3C-SiC in F-43m, Cu on Si's site, 3C polytype, charge 0, spin 3/2, about Td symmetry, nucleus: Si with 4 C at 1.86 to 1.89 Å, 3.09 Å from the atom with the most spin, mean of 12 alike; r²SCAN on HSE06 geometries; net spin on the atom (in its Voronoi cell) 0.010 electrons